First-principles data

Within DFT-r2SCAN, BaTeO₄ (barium tellurate) (space group I4₁/a) is found to have a distance to the next valence band of 0.00 eV. Within r2SCAN+rVV10, CsIBr6 (space group C2/m) is found to have a distance to the next valence band of 0.03 eV. MgCuP (space group P4/nmm) was studied in DFT-r2SCAN, where its distance to the next valence band equals 0.00 eV. ZrTm₂Rb₂S₆ (space group C2/m) was studied in r2SCAN+rVV10, where its distance to the next valence band equals 0.00 eV. Within DFT-r2SCAN, La2BiF11 (space group Ibam) is found to have a distance to the next valence band of 0.00 eV. Within DFT-r2SCAN, NdPrO₂S (space group P3m1) is found to have a distance to the next valence band of 0.00 eV. ZrLiRbS₃ (space group P2₁/m) was studied in DFT-r2SCAN, where its distance to the next valence band equals 0.00 eV. Within r2SCAN+rVV10, C₉H₁₄BrNO (space group Cc) is found to have a distance to the next valence band of 0.00 eV. Within DFT-r2SCAN, Rb3Sr2TaO6 (space group C2/m) is found to have a distance to the next valence band of 0.01 eV. Within r2SCAN+rVV10, Ta₂SrTl₂O₇ (space group C2/m) is found to have a distance to the next valence band of 0.14 eV. Within r2SCAN+rVV10, AgLaBaCl₆ (space group P3̄1c) is found to have a distance to the next valence band of 0.00 eV. Within r2SCAN+rVV10, Na2SrPbBr6 (space group R3) is found to have a distance to the next valence band of 0.48 eV. SnMgTe₂ (space group P3m1) was studied in r2SCAN+rVV10, where its distance to the next valence band equals 1.08 eV. C₁₀H₇N₃O (space group P1̄) was studied in r2SCAN+rVV10, where its distance to the next valence band equals 0.08 eV. K2PbCeS4 (space group P2/m) was studied in r2SCAN+rVV10, where its distance to the next valence band equals 0.76 eV. Within DFT-r2SCAN, Cu₄La₄K₂S₉ (space group C2/m) is found to have a distance to the next valence band of 0.00 eV.